| formula | space group | case | theory | remark | result |
|---|---|---|---|---|---|
| Al | Fm-3m | Cu-B pair (Cu on Al's site and interstitial B), 108-site supercell, 3.59 Å apart, sharing 3 host neighbours, B beside 6 Al | RPBE on rescaled r²SCAN geometries | not checked against measurements; may not be converged with the k-mesh | binding energy (positive if they attract) 0.042 eV |
| elementary step cyclo[CH(SiCl)CHCHCHCH]* → cyclo[CH(Si)CHCHCHCH]* + Cl* on ScSi(010) (Sc/Si termination, lattice parameters c < a < b) | - | - | rev-vdW-DF2 | this method missed its lab check | activation barrier from the adsorbed reactant 0.02 eV |